{"compound": "bare TiN(100)", "system": "reaction RuO4 → RuO3* + O* at a full inhibitor layer of methanethiol (bound by MeSH → CH3S* + ½ H2; 6.2 per nm²), 1.78 nm² cell, gas at 10 Pa", "method": "transition-state theory on r2SCAN+rVV10", "remark": "not checked against measurements; from a constrained structure, not a true saddle; includes a rearrangement of the surface; with estimated vibrations", "log10 of the reverse rate constant in s⁻¹ at 250 °C": 12.5}